| Formula | System | Theory | Remark | Fragmentation energy into adsorbed clusters of 3 and 2 atoms [eV] |
|---|---|---|---|---|
| a 5-atom Cu cluster on α-cristobalite SiO2(101) with 2.4 OSiMe3 and 2.4 OH per nm² | lowest form found, unreacted with the surface | r2SCAN+rVV10 | this method missed its lab check; may include a change of the surface itself; an atom lies within the surface; rests on an intact structure that is metastable against reacting with the surface | 1.48 |